Computed values

When monoclinic Cd2Rb2SnTe4 (C2/m, No. 12) is calculated with EV93, the calculated band gap is 1.12 eV. We ran HSE06 on monoclinic Au2CdGeSe2Te2 (C2, No. 5) and found that its calculated band gap is 0.85 eV. We ran r2SCAN+SOC on rhombohedral B5N2P2Sb (R3m, No. 160) and found that its calculated band gap is 0.00 eV. We ran LDA on tetragonal CaCdK2Sb2 (P-4m2, No. 115) and found that its calculated band gap is 0.58 eV.